r²SCAN+rVV10 run on Al5Si(10-10) slab (space group #189), 12.7 Å slab finished: work function Φ = 4.31 eV
PBEsol run on Ir4Rh5(100) slab (space group #139), 8.1 Å slab finished: work function Φ = 4.80 eV